Computed values

r2SCAN gives ScAl (#123) an elastic constant (C11) of 120 GPa, an elastic constant (C12) of 52.7 GPa, an elastic constant (C13) of 70.2 GPa, an elastic constant (C33) of 107 GPa, an elastic constant (C44) of 87.3 GPa and an elastic constant (C66) of 70.0 GPa.